Calculated properties

the GaN(100) [F-43m]/Ba<sub>5</sub>Sb<sub>4</sub>(001) [Cmce] interface was studied in r²SCAN+rVV10 with HSE06 band edges, where its VBO (film relative to the substrate) equals -1.23 eV and its CBO (film relative to the substrate) equals 1.06 eV.
the NbO<sub>2</sub>(100) [I4<sub>1</sub>/a]/Al<sub>5</sub>C<sub>3</sub>N(0001) [P6<sub>3</sub>/mmc] interface was studied in r²SCAN+rVV10 with HSE06 band edges, where its VBO (film relative to the substrate) equals -0.52 eV and its CBO (film relative to the substrate) equals -1.30 eV.
the C(100) [Fd-3m]/Sr<sub>4</sub>As<sub>2</sub>O(001) [I4/mmm] interface was studied in r²SCAN+rVV10 with HSE06 band edges, where its VBO (film relative to the substrate) equals -0.85 eV and its CBO (film relative to the substrate) equals 2.70 eV.
Within r²SCAN+rVV10 with HSE06 band edges, the La<sub>2</sub>O<sub>2</sub>Se(0001) [P-3m1]/GeTe(111) [Fm-3m] interface is found to have a VBO (film relative to the substrate) of -2.03 eV and a CBO (film relative to the substrate) of 0.95 eV.